With transition-state theory on r2SCAN+rVV10, we obtain for tricarbonyl(trimethylenemethane)ruthenium adsorbed on a full inhibitor layer of 3-hexyne (bound by hexyne + H* → C6H11*; 2.7 per nm²) on amorphous WO₃ with an OH density of 4.1 nm⁻², as a model of native W oxide (slab cell with a surface area of 1.46 nm²) (remark: not checked against measurements; one patch of a glass that a learned potential made; with estimated vibrations) a molecular desorption activation energy from the local Arrhenius slope at 250 °C of 0.58 eV, a log10(ν_des / s⁻¹) for desorption of the intact molecule at 250 °C of 17.6, a log10 k_des (k_des in s⁻¹) for desorption of the intact molecule at 150 °C of 10.6, a log10 k_des (k_des in s⁻¹) for desorption of the intact molecule at 250 °C of 12.0 and a log10 k_des (k_des in s⁻¹) for desorption of the intact molecule at 350 °C of 12.8.
With transition-state theory on optB88-vdW//r2SCAN+rVV10, we obtain for (cyclopentadienyl)trimethoxohafnium adsorbed on a full inhibitor layer of (dimethylamino)trimethylsilane (bound by SiMe3(NMe2) + H* → SiC3H9* + C2H7N; 2.5 per nm²) on amorphous HfO₂ film surface with an areal OH density of 6.7/nm² (slab cell with a surface area of 1.19 nm²) (remark: not checked against measurements; one patch of a glass that a learned potential made; with estimated vibrations) a molecular desorption activation energy from the local Arrhenius slope at 250 °C of 1.04 eV, a log10 k_des (k_des in s⁻¹) for desorption of the intact molecule at 150 °C of 5.9, a log10 k_des (k_des in s⁻¹) for desorption of the intact molecule at 250 °C of 8.3 and a log10 k_des (k_des in s⁻¹) for desorption of the intact molecule at 350 °C of 9.9.